When the reaction C2H4* → 2 CH2* on Co/Si-terminated CoSi2(110) is calculated with rev-vdW-DF2, the length of the breaking C-C bond at the TS is 2.25 Å, the ν‡ (magnitude of the imaginary frequency, fixed slab) is 264 cm⁻¹, the transition-state net Bader charge of the adsorbate is -1.20 e and the ZPE difference between transition state and initial state is -0.11 eV.